Simulation summary

Compound	Space group	Case	Functional	Shortest Cl–Sc bond length, q = +1 [angstrom]	off-center distance of the Cl dopant, charge state +1 [angstrom]	Shortest Cl–Sc bond length, q = 0 [angstrom]	off-center distance of the Cl dopant, charge state 0 [angstrom]	Shortest Cl–Sc bond length, q = -1 [angstrom]	off-center distance of the Cl dopant, charge state -1 [angstrom]
cubic Sc2O3	Ia-3	Cl on O's site	DD-RSH-CAM	2.34	0.29	2.36	0.30	2.37	0.29